Calculated properties

According to r²SCAN, AgTiO3 (Pbcm, #57) (remark: the magnetic order is undecided) has a total magnetic moment per atom of 0.00 μB/atom. According to r²SCAN, BaMg5P4 (P-3m1, #164) has a ΔE_f of -0.95 eV atom⁻¹. According to r2SCAN+rVV10, Rb9Te10 (P2/m) has a density of 4.50 g cm⁻³, a formation energy ΔE_cp relative to the most competing phases of 47 meV atom⁻¹, an energy of cohesion of 2.66 eV atom⁻¹ and a DOS(E_F) of 0.40 per eV per atom. According to r²SCAN, Li2EuYbSb2 (Pmn2_1, #31) has a density of 6.47 g cm⁻³, a formation energy ΔE_cp relative to the most competing phases of 7 meV atom⁻¹, an energy of cohesion of 3.15 eV atom⁻¹ and a DOS(E_F) of 0.24 per eV per atom. According to the RPA on formation and cohesion (on PBEsol's orbitals), L12 ZrRh3 (Pm-3m) has a RPA cohesive energy of 6.26 eV atom⁻¹. According to r²SCAN, Ra2LaOsO6 (Fm-3m) has a cell volume per atom of 16.3 Å^3/atom. According to r2SCANh, LiLuO2 (P3m1, #156) has a ΔE_f of -3.14 eV atom⁻¹. At the r2SCAN+rVV10 level, La4C2I5 (Immm, #71) shows a ΔE_f of -1.37 eV atom⁻¹. At the r²SCAN level, KSrCuWO6 (F-43m, #216) shows a density of 6.58 g cm⁻³, a formation energy ΔE_cp relative to the most competing phases of 117 meV atom⁻¹ and an energy of cohesion of 5.25 eV atom⁻¹. At the r²SCAN level, AgBiS2 (I41/amd) shows a density of 7.04 g cm⁻³, a formation energy ΔE_cp relative to the most competing phases of 41 meV atom⁻¹ and an energy of cohesion of 3.04 eV atom⁻¹. Measurements on AgBiS2 (matildite, P-3m1) find a density of 6.99 g/cm³ (calculated from X-ray cell). At the r²SCAN level, Rb2TcBr6 (Fm-3m, #225) shows a cell volume per atom of 32.9 Å^3/atom. According to PBEsol, UNi2Ge2 (I4/mmm, #139) has a density of 10.81 g cm⁻³ and a DOS(E_F) of 1.72 per eV per atom. According to an independent-particle absorption spectrum (r2SCAN+rVV10, shifted to G0W0's gap), spinel Lu2CdSe4 (gap: G0W0, wavelength: 589, thickness: 500) has a calculated offset of the absorption edge above E_g of 0.07 eV, an index of refraction at 589 nm of 2.63 and a birefringence at 589 nm of 0.000. According to r2SCAN+U, Ni5F12 (P312, #149) has a ΔE_f of -2.06 eV atom⁻¹. At the r2SCAN+U level, Ba3BiMnF5 (P4/nmm, #129) shows a density of 5.73 g cm⁻³ and a formation energy ΔE_cp relative to the most competing phases of -19 meV atom⁻¹. According to r²SCAN, Sr3Tb2Si3O12 (Pnma) has a density of 5.09 g cm⁻³ and a formation energy ΔE_cp relative to the most competing phases of 35 meV atom⁻¹. At the HSE06 level, SrIF (P4/nmm) shows a calculated direct band gap of 5.53 eV and a calculated energy gap including spin-orbit interaction of 5.17 eV. According to r²SCAN, KLaO2 (R-3m, #166) has a density of 4.69 g cm⁻³, a formation energy ΔE_cp relative to the most competing phases of -112 meV atom⁻¹ and an energy of cohesion of 5.48 eV atom⁻¹. As measured, KLaO2 (R-3m) has a density of 4.68 g/cm³ (α-NaFeO2 type, powder, directly measured, not X-ray density). According to r²SCAN, Zr2NiIn8 (P4/mmm, #123) has a compression modulus of 85 GPa. According to HSE06, KCuH2 (I4/mcm, #140) has a calculated band gap E_g of 1.28 eV. According to r²SCAN, W2RhB2 (Cmmm) has a modulus of rigidity (G) of 130 GPa and an elastic modulus of 343 GPa. At the r²SCAN level, La3AuSb2Te3 (Pmmn, #59) shows a cell volume per atom of 30.7 Å^3/atom. According to r²SCAN, Li2CuP (P6_3/mmc, #194) has a compression modulus of 65 GPa. According to r²SCAN, ThOs2B2 (I4/mmm) has a ΔE_f of -0.45 eV atom⁻¹.